Zn2Ag4MgCa in R-3m by r²SCAN -> reflectance (450 nm) 49 %, reflectance (550 nm) 86 %, reflectance (633 nm) 89 %, reflectance (650 nm) 89 %
Sr2Au7Sb in P-4m2 by r²SCAN -> nearest neighbours (Au–Au) 2.64 Å, nearest neighbours (Au–Sb) 2.86 Å, nearest neighbours (Sr–Au) 3.28 Å
Rb9Au3O2 in P-3m1 by r²SCAN -> unscreened plasma energy of free electrons 1.85 eV, least unscreened plasma energy over polarisations 1.62 eV, lowest plasmon 1.38 eV, width of clear window above plasmon 0.00 eV, sunlight absorbed by an opaque piece 77 %, daylight through a 10 nm film 89 %
ScZr2Pd in I4/mmm by r²SCAN -> states at the Fermi level per eV per atom of its element (Sc 3d) 0.93, states at the Fermi level per eV per atom of its element (Zr 4d) 1.20, states at the Fermi level per eV per atom of its element (Pd 4d) 0.19
Y2Ru3Si in P63/mmc by r²SCAN -> volume 17.4 Å³ per atom
CsN2H5S2O6 in P212121 by r2SCAN+rVV10 -> formation energy -1.13 eV per atom
PtCdSbO6 in P-31c by r²SCAN -> volume 12.6 Å³ per atom
Ca3Ge2Si2 in C2/m by r²SCAN -> field gradient Vzz (Ge) 10.7 ×10²¹ V/m², field gradient's asymmetry (Ge) 1, quadrupole coupling size (Ge) 50.8 MHz, highest NQR line (Ge) 7.74 MHz, field gradient Vzz (Si) 4.09 ×10²¹ V/m², field gradient's asymmetry (Si) 0.72